First-principles data

| Compound | System | Method | Remark | Log10 of the net rate per site in s⁻¹, ignoring competing reactions (150 °C) | Log10 of the net rate per site in s⁻¹, ignoring competing reactions (250 °C) | Log10 of the net rate per site in s⁻¹, ignoring competing reactions (350 °C) | Log10 of the net rate per site in s⁻¹, ignoring competing reactions (450 °C) |
|---|---|---|---|---|---|---|---|
| β-Si3N4(0001) with Si-H and NH surface densities of 6.0 and 6.0 nm⁻² | reaction Si-H* + RuO4 → Si-(RuO4·H)*, 1.50 nm² cell, gas at 10 Pa | transition-state theory on rev-vdW-DF2//r2SCAN+rVV10 | this method missed its lab check on sticking probabilities; an electron probably moves on adsorption | 2.8 | 2.5 | 2.3 | 2.2 |